TiV3O8 (space group Cm) by DFT-PBE -> average bond length from V to its 5 closest atoms 1.908 Å, average bond length from Ti to its 5 closest atoms 1.924 Å
V3NbO10 (space group Pm) by DFT-r2SCAN -> average bond length from V to its 5 closest atoms 1.822 Å